Formula	Space group	System	Theory	Remark	Result
Y<sub>6</sub>Pd<sub>3</sub>In<sub>22</sub>Sn<sub>2</sub>	#3	middle pair	r²SCAN+SOC	doubtful: it includes the strain energy of another functional's geometry	pair association energy (negative favors association) 0.267 eV
Pt7ZnSi2	I4/mmm	-	HSE12	-	DOS near E<sub>F</sub> (about ±0.4 eV) 0.268 states/eV per atom
Mg<sub>2</sub>Sc<sub>2</sub>Ag<sub>3</sub>	#166	-	vdW-DF	-	DOS near E<sub>F</sub> (about ±0.2 eV) 0.560 states/eV per atom
NbMoNi<sub>2</sub>Al<sub>4</sub>	#115	neutral Al<sub>Ni</sub>, 32-atom cell	DFT-HSE06	-	DOS near E<sub>F</sub> (about ±0.4 eV) 0.556 states/eV per atom
Ga<sub>2</sub>AlPSb<sub>2</sub>	#119	neutral Ga<sub>Sb</sub>, 30-atom cell, from the pure elements	DFT-r2SCAN	-	defect formation energy 1.8 eV
RhZnSn	F-43m	(110) surface, 10.7 Å film	OFR2	doubtful: it includes the strain energy of another functional's geometry	surface formation energy 1.1 J m-2
Nb10Ga3Sn3	P1	neutral H interstitial, 32-atom cell, from the pure elements	r²SCAN-L	doubtful: it includes the strain energy of another functional's geometry	defect formation energy -0.3 eV
Sc<sub>3</sub>Ni<sub>8</sub>In	#160	Mg<sub>In</sub>, 1 in 4	DFT-r2SCAN	-	substitutional energy 0.1 eV
inverse perovskite Ti<sub>3</sub>InN	-	Y<sub>Ti</sub>, 1 in 24	DFT-r2SCAN	doubtful: the moment doesn't fit the electron count, so bands are partly filled on this k-mesh	cell spin magnetic moment 3.227 Bohr magnetons; maximum site-projected spin moment 0.327 Bohr magnetons
MgTiPt<sub>6</sub>	#123	neutral V<sub>Ti</sub>, 32-atom cell	DFT-HSE06	-	DOS near E<sub>F</sub> (about ±0.4 eV) 0.590 states/eV per atom
Te3As4	R-3m	P substituting for As (3-fold site), 1 in 16	DFT (LDA)	doubtful	DOS near E<sub>F</sub> (about ±0.4 eV) 0.238 states/eV per atom
Al2ZrO5	Cmcm	-	DFT-PBEsol	-	E<sub>form</sub> -3.2 eV atom⁻¹